According to DFT-PBEsol, AgNO3 [R-3c] has a lowest optical phonon at the zone centre (negative if imaginary) of 20.37 cm⁻¹, a mean electronic relative permittivity of 4.228 and a long-wavelength refractive index (mean over directions) of 2.056. As measured, AgNO3 (Pbca) has a refractive index of 1.744 (293 K).
At the DFT-PBE level, Ba₃ZrTi₂O₉ [Pmm2, No. 25] (+1.2% (001) biaxial strain) (remark: doubtful) shows a hole mass (harmonic mean over directions) of 1.357 m_e.
At the DFT-PBEsol level, PdInSn [Amm2, No. 38] (in the unit cell of CuInSn) shows a mean distance to the nearest neighbour of 2.829 Å and a mean distance from the Pd site to its 12 nearest neighbours of 2.936 Å.
According to DFT-PBE, gallium orthovanadate [Cmmm, No. 65] (remark: without LO-TO splitting) has a highest zone-center phonon of 766 cm⁻¹.
According to DFT-r2SCAN, MnFePtNi [Pmmm, No. 47] has a density of states within about 0.2 eV of the Fermi level of 0.459 states/eV per atom, a mean Fermi velocity of 5.069 10⁵ m/s, a spin polarisation near the Fermi level of -48.65 % and a largest spin moment on one atom of 3.929 μB.
According to DFT-r2SCAN, HfTiV2O8 [P2] (at 3 GPa) has a theoretical band gap of 0.0 eV.
According to DFT-PBEsol, Ge₂SiN₄ [Cc, No. 9] (+3% (100) biaxial strain) has a lattice constant a of 6.626 Å, a lattice constant b of 9.732 Å, a lattice constant c of 5.961 Å, a density of 4.897 g/cm³, a mean distance to the nearest neighbour of 1.799 Å and a shortest distance from Ge to its first shell of neighbours of 1.836 Å.
At the PET-OMat-S (machine-learned potential) level, Ba2TiRuO6 [P4/mmm] (-0.5% biaxial strain in the (001) plane) shows a volume of 13 Å³ per atom.
According to PBE+U, GdFeAl [Amm2] has a magnetic moment of 2.2 μB per atom. Experimentally, GdFeAl (MgZn2 type, P63/mmc) has a saturation moment per atom of 1.94 μB.
At the DFT-PBEsol level, AlBiFe2O6 [C2/m] (on the lattice of ScBiFe2O6) shows a mean distance to the nearest neighbour of 1.937 Å and a mean distance from the Al site to its 6 nearest neighbours of 2.179 Å.
According to HSE06@PBE, GaAl2As3 [Cc] has a theoretical band gap of 2.1 eV.
At the MACE-MPA-0 (machine-learned potential) level, Ga₃Al₃N₅P [Cm, No. 8] shows a formation energy of -0.8 eV per atom.